DFT results

Sc (P63/mmc), (01-12) cleavage, cleaved between atomic layers spaced 1.29 Å apart / r²SCAN (remark: a lower, probably false magnetic state was set aside) / cohesive stress at a rigid separation of 0.15 Å 4.41 GPa / cohesive stress at a rigid separation of 0.3 Å 7.41 GPa / cohesive stress at a rigid separation of 0.45 Å 9.26 GPa / cohesive stress at a rigid separation of 0.6 Å 10.4 GPa / cohesive stress at a rigid separation of 0.8 Å 11.2 GPa / cohesive stress at a rigid separation of 1.01 Å 11.5 GPa
non-crystalline InGaZnO4 carrying 6.9 OH per nm² of surface, Zr atom (in C7H12NOZr; bonded to O, N and 5 C, and to 2 O of the surface) of the adsorbed product of the step O-Zr(C5H5)(NMe2)2* + H2O → O-Zr(C5H5)(NMe2)(OH)* + HNMe2 (earlier: ZrCp(NMe2)3 binds at O-H and loses NMe2 as HNMe2), surface coverage 0.86 nm⁻² / r²SCAN on r²SCAN+rVV10 geometries (remark: one small patch, and a learned potential made the glass; the surface is metastable, as it has a lower form; the product may have lower forms) / ground-state Bader charge of Zr 2.44 e / Q_Bader of Zr (final state, incl. core-hole charge) 2.36 e / screening electrons gained by the adsorbate with the core hole (Bader count, which overstates charge transfer) 0.38
gas-phase silylation Mo((CH3)3CN)2Cl2 + Si2H6 → Mo((CH3)3CN)2(SiH3)Cl + SiH3Cl / ωB97M-V//ωB97X-D3(BJ) (remark: not checked against measurements) / enthalpic barrier at 298 K from infinitely separated reactants along the singlet reaction path 114.1 kJ/mol
amorphous InGaO_x (In/Ga = 2/1), In atom (neighbours O at 2.11, 2.12, 2.17, 2.19, 2.21 and 2.25 Å; nearest metal In at 3.05 Å; 3.69 Å from the defect) at an O vacancy (charge +2; the missing O was bonded to 2 In and 2 Ga; nearest metals In at 1.8 Å, Ga at 2.1 Å, In at 2.2 Å, Ga at 2.6 Å and Ga at 3.4 Å) / LAK ΔSCF on r²SCAN geometries (remark: not checked against measurements; a learned potential made the glass; includes a lasting rearrangement of the glass; without the cell's charged background, about 0.2 eV higher per unit of positive charge) / In 3d core-level binding energy shift relative to the In average in the defect-free film -0.65 eV